Simulation summary

When intermetallic BaSrPdAg [#216] is calculated with PET-OMAD-S (machine-learned potential), the formation enthalpy is -0.31 eV atom⁻¹. When a Te dopant on an I site (site 1 of 2) in ordered Ba₀.₅Sr₀.₅TlI₃ [#146] (8.33% Te substitution) is calculated with HLE16, the net spin magnetization integrated over the cell is 1.01 μB and the maximum site-projected spin moment is 0.480 μB. When a (100)-oriented intermetallic Nb₅Bi surface [#65] (film thickness 4.6 Å) is calculated with rMS-RPBEl (remark: doubtful: it includes the strain energy of another functional's geometry), the surface formation energy is 1.70 J m⁻². We ran DFT (r2SCAN) on a (010)-oriented RbGeF₂Cl surface [#11] (film thickness 12.0 Å) and found that its surface formation energy is 0.16 J m⁻².